At the BLYP level, a (1 1 1)-oriented Cu₃Ni surface in Pm3̄m (film thickness 8.2 Å) shows a work function of 4.6 eV.
According to PBEsol, a (112̄0)-oriented CoMnS₂ surface in R3̄m (film thickness 3.4 Å) (remark: doubtful) has a work function of 4.7 eV.
At the PBE level, a (0 1 0)-oriented NbPt₂ surface in Immm (film thickness 4.0 Å) shows a work function of 5.2 eV.
According to AM05, a (0 1 0)-oriented C₄Hf₂NbTa surface in C2/m (film thickness 6.4 Å) has a work function of 3.4 eV.